DFT results

| formula | space group | case | theory | remark | result |
|---|---|---|---|---|---|
| trigonal W(N<sub>3</sub>)<sub>6</sub> | No. 147 | hydrogen at an interstitial site (H<sub>i</sub>) | the study of a defect in HSE06 (with r²SCAN+rVV10's lattice and size correction) | - | HSE06 donor ionization energy 0.92 eV; defect acceptor ionization energy E<sub>A</sub> − E<sub>V</sub> calculated with HSE06 2.76 eV; HSE06 ionization energy of the deepest defect level, measured from the nearer band edge 0.92 eV; HSE06 formation energy of H_i⁺ at the VBM (H<sub>2</sub> gas reference) -1.20 eV |
| tetragonal MgHg<sub>4</sub>S<sub>5</sub> | No. 119 | hydrogen at an interstitial site (H<sub>i</sub>) | a hydrogen-like model (on r²SCAN+rVV10's band mass) | a hydrogen-like estimate | HSE06 donor ionization energy 0.01 eV; HSE06 ionization energy of the deepest defect level, measured from the nearer band edge 0.01 eV |
| monoclinic SrBi<sub>2</sub>O<sub>4</sub> | No. 12 | ruthenium incorporated on the bismuth sublattice (RuBi) | the study of a defect in HSE06 (with r²SCAN+rVV10's lattice and size correction) | - | HSE06 donor ionization energy 1.92 eV; defect acceptor ionization energy E<sub>A</sub> − E<sub>V</sub> calculated with HSE06 2.81 eV; HSE06 ionization energy of the deepest defect level, measured from the nearer band edge 1.86 eV |
| cotunnite HfO<sub>2</sub> | No. 62 | tantalum incorporated on the hafnium sublattice (TaHf) | the study of a defect in HSE06 (with r²SCAN's lattice and size correction) | - | HSE06 donor ionization energy 0.60 eV; defect acceptor ionization energy E<sub>A</sub> − E<sub>V</sub> calculated with HSE06 4.78 eV; HSE06 ionization energy of the deepest defect level, measured from the nearer band edge 0.60 eV |
| In4Sb3As | P-43m | Cl on Sb's site | a hydrogen-like model (on r²SCAN+rVV10's band mass) | a hydrogen-like estimate | HSE06 donor ionization energy 0.00 eV; HSE06 ionization energy of the deepest defect level, measured from the nearer band edge 0.01 eV |
| monoclinic Ag<sub>2</sub>Ga<sub>2</sub>SeS<sub>3</sub> | No. 5 | vanadium incorporated on the gallium sublattice | the study of a defect in HSE06 (with r²SCAN's lattice and size correction) | - | HSE06 donor ionization energy 1.86 eV; defect acceptor ionization energy E<sub>A</sub> − E<sub>V</sub> calculated with HSE06 2.00 eV; HSE06 ionization energy of the deepest defect level, measured from the nearer band edge 0.20 eV |
| monoclinic Zn<sub>2</sub>GeSiN<sub>4</sub> | No. 4 | cobalt incorporated on the zinc sublattice (CoZn) | the study of a defect in HSE06 (in r²SCAN's lattice) | - | HSE06 donor ionization energy 3.45 eV; HSE06 ionization energy of the deepest defect level, measured from the nearer band edge 0.75 eV |
| tetragonal Cu<sub>2</sub>GaAlTe<sub>4</sub> | No. 82 | copper interstitial (Cu<sub>i</sub>) | the study of a defect in HSE06 (with r²SCAN+rVV10's lattice and size correction) | - | HSE06 donor ionization energy 0.72 eV; defect acceptor ionization energy E<sub>A</sub> − E<sub>V</sub> calculated with HSE06 0.97 eV; HSE06 ionization energy of the deepest defect level, measured from the nearer band edge 0.72 eV |
| monoclinic Bi<sub>2</sub>W<sub>3</sub>O<sub>10</sub>(TeO<sub>3</sub>)<sub>2</sub> | No. 15 | bismuth on the tellurium site (BiTe) | the study of a defect in HSE06 (with r²SCAN's lattice and size correction) | - | HSE06 donor ionization energy 3.18 eV; defect acceptor ionization energy E<sub>A</sub> − E<sub>V</sub> calculated with HSE06 1.15 eV; HSE06 ionization energy of the deepest defect level, measured from the nearer band edge 1.15 eV |
| tetragonal Zn<sub>2</sub>GeTe<sub>4</sub> | No. 82 | vacancy on the germanium sublattice (VGe) | the study of a defect in HSE06 (with r²SCAN+rVV10's lattice and size correction) | - | HSE06 donor ionization energy 0.56 eV; defect acceptor ionization energy E<sub>A</sub> − E<sub>V</sub> calculated with HSE06 0.81 eV; HSE06 ionization energy of the deepest defect level, measured from the nearer band edge 0.48 eV |
| monoclinic ZnBe<sub>2</sub>Se<sub>3</sub> | No. 9 | germanium incorporated on the zinc sublattice (GeZn) | the study of a defect in HSE06 (with r²SCAN's lattice and size correction) | - | HSE06 donor ionization energy 2.08 eV; defect acceptor ionization energy E<sub>A</sub> − E<sub>V</sub> calculated with HSE06 3.23 eV; HSE06 ionization energy of the deepest defect level, measured from the nearer band edge 1.44 eV |
| Ag3Cu3P2S8 | P1 | W on Ag's site | the study of a defect in HSE06 (with r²SCAN's lattice and size correction) | - | HSE06 donor ionization energy 1.28 eV; defect acceptor ionization energy E<sub>A</sub> − E<sub>V</sub> calculated with HSE06 1.16 eV; HSE06 ionization energy of the deepest defect level, measured from the nearer band edge 1.16 eV |
| MgGa2SiN4 | I-42m | Mg vacancy | the study of a defect in HSE06 (with r²SCAN's lattice and size correction) | - | HSE06 donor ionization energy 3.36 eV; defect acceptor ionization energy E<sub>A</sub> − E<sub>V</sub> calculated with HSE06 1.52 eV; HSE06 ionization energy of the deepest defect level, measured from the nearer band edge 1.79 eV |
| 2H-MoS2 | P63/mmc | interstitial Mo | the study of a defect in HSE06 (with r²SCAN+rVV10's lattice and size correction) | - | HSE06 donor ionization energy 0.30 eV; defect acceptor ionization energy E<sub>A</sub> − E<sub>V</sub> calculated with HSE06 1.16 eV; HSE06 ionization energy of the deepest defect level, measured from the nearer band edge 0.55 eV |
| monoclinic HoTa<sub>3</sub>O<sub>9</sub> | No. 11 | chlorine at an interstitial site (Cl<sub>i</sub>) | the study of a defect in HSE06 (in r²SCAN's lattice) | 4f levels left out | HSE06 donor ionization energy 2.23 eV; defect acceptor ionization energy E<sub>A</sub> − E<sub>V</sub> calculated with HSE06 2.72 eV; HSE06 ionization energy of the deepest defect level, measured from the nearer band edge 2.23 eV |
| monoclinic Cd<sub>2</sub>Ge<sub>2</sub>As<sub>3</sub>P | No. 5 | lutetium incorporated on the cadmium sublattice (LuCd) | a hydrogen-like model (on r²SCAN+rVV10's band mass) | a hydrogen-like estimate | HSE06 donor ionization energy 0.00 eV; HSE06 ionization energy of the deepest defect level, measured from the nearer band edge 0.00 eV |
| monticellite (CaMgSiO4) | Pnma | Ru on Mg's site | the study of a defect in HSE06 (in r²SCAN's lattice) | - | HSE06 donor ionization energy 3.17 eV; defect acceptor ionization energy E<sub>A</sub> − E<sub>V</sub> calculated with HSE06 5.91 eV; HSE06 ionization energy of the deepest defect level, measured from the nearer band edge 3.17 eV |
| tetragonal Li<sub>2</sub>BaSnS<sub>4</sub> | No. 121 | hydrogen at an interstitial site (H<sub>i</sub>) | the study of a defect in HSE06 (with r²SCAN's lattice and size correction) | - | HSE06 donor ionization energy 1.30 eV; defect acceptor ionization energy E<sub>A</sub> − E<sub>V</sub> calculated with HSE06 2.32 eV; HSE06 ionization energy of the deepest defect level, measured from the nearer band edge 1.30 eV; HSE06 formation energy of H_i⁺ at the VBM (H<sub>2</sub> gas reference) -0.21 eV |
| cubic Ga<sub>7</sub>AlP<sub>8</sub> | No. 216 | molybdenum incorporated on the gallium sublattice (MoGa) | the study of a defect in HSE06 (in r²SCAN's lattice) | - | HSE06 donor ionization energy 1.25 eV; defect acceptor ionization energy E<sub>A</sub> − E<sub>V</sub> calculated with HSE06 1.52 eV; HSE06 ionization energy of the deepest defect level, measured from the nearer band edge 1.02 eV |
| Zn3Se2S | Cc | Cl on Se's site | a hydrogen-like model (on r²SCAN's band mass) | a hydrogen-like estimate | HSE06 donor ionization energy 0.03 eV; HSE06 ionization energy of the deepest defect level, measured from the nearer band edge 0.03 eV |
| cubic La<sub>2</sub>O<sub>3</sub> | - | fluorine incorporated on the oxygen sublattice (FO) | the study of a defect in HSE06 (with r²SCAN's lattice and size correction) | - | HSE06 donor ionization energy 0.51 eV; HSE06 ionization energy of the deepest defect level, measured from the nearer band edge 0.51 eV |
| pyrochlore Cd<sub>2</sub>Ta<sub>2</sub>O<sub>7</sub> | - | molybdenum incorporated on the tantalum sublattice (MoTa) | the study of a defect in HSE06 (with r²SCAN's lattice and size correction) | - | HSE06 donor ionization energy 0.71 eV; defect acceptor ionization energy E<sub>A</sub> − E<sub>V</sub> calculated with HSE06 3.35 eV; HSE06 ionization energy of the deepest defect level, measured from the nearer band edge 0.71 eV |
| orthorhombic InSbSe<sub>3</sub> | No. 62 | titanium incorporated on the antimony sublattice (TiSb) | the study of a defect in HSE06 (with r²SCAN's lattice and size correction) | - | HSE06 donor ionization energy 0.74 eV; HSE06 ionization energy of the deepest defect level, measured from the nearer band edge 0.74 eV |